Calculated properties

At the hybrid DFT (HSE06) level, copper-site magnesium in intermetallic Pt7Cu (Fm-3m) (1 out of 4) shows a density of states N(E) averaged over approximately E_F ± 0.4 eV of 0.839 states/eV per atom.
At the PBEsol+DMFT level, a neutral chlorine vacancy defect (site 1 of 3) in HMnCl3 (P-1) (supercell of 30 atoms) (remark: not the ground state) shows a highest long-lived on-site d-electron moment in the paramagnetic (PM) phase of 4.869 μ_B and a max. instantaneous d moment of 4.882 μ_B.
At the HISS level, the (110) surface of CdHgSeTe (Pmc21) (7.7 Å film) (remark: doubtful: it includes the strain energy of another functional's geometry) shows a surface energy γ of 0.20 J/m2.
At the MACE-MPA-0+D3(BJ) (machine-learned potential) level, a neutral Ba vacancy (11-fold site) in Ba2YB2O6Cl (P21/m) (48-atom cell, from the pure elements) shows a ΔE_f of 6.94 eV.
According to DFT (r2SCAN), a neutral selenium vacancy defect (site 2 of 4) in a sheet of indium gallium selenide InGa3Se4 (pure-element reservoirs, 32-atom supercell) has a ΔE_f of 3.26 eV.
At the hybrid DFT (HSE06) level, intermetallic FeCo4Pt (10-10) (P6/mmm) (10.4 Å slab) (remark: doubtful: it includes the strain energy of another functional's geometry) shows a surface energy γ of 1.78 J/m2.
At the hybrid DFT (HSE06) level, intermetallic Ru4FeAl5 (110) (P4/mmm) (6.3 Å slab) shows a density of states N(E) averaged over approximately E_F ± 0.2 eV of 0.281 states/eV per atom, a spin polarization near E_F of 2.20 % and a largest on-site spin moment of 2.870 μ_B.
According to DFT (LDA), antimony-site germanium in Sc2AsSb (R-3m) (1 out of 7) has a density of states N(E) averaged over approximately E_F ± 0.4 eV of 0.264 states/eV per atom.
According to DFT (r2SCAN), a neutral tin vacancy defect (next to 3 Si and 1 Sn) in Si7Ge4Sn3 (Cm) (pure-element reservoirs, 42-atom supercell) (remark: doubtful) has a ΔE_f of 2.80 eV.
According to BEEF-vdW, nitrogen-site phosphorus (site 1 of 3) in scandium hafnium nitride ScHf4N5 (C2/m) (1 out of 15) (remark: doubtful: it includes the strain energy of another functional's geometry) has a substitution energy E_sub of 2.96 eV.
According to optPBE-vdW, the (110) surface of CoNi3 (P4/mmm) (3.5 Å film) has a magnetic moment of 0.97 μ_B/atom.
At the r2SCAN+SOC level, a neutral Al vacancy in HfPd6Al (P4/mmm) (32-atom cell, from the pure elements) shows a ΔE_f of 3.72 eV.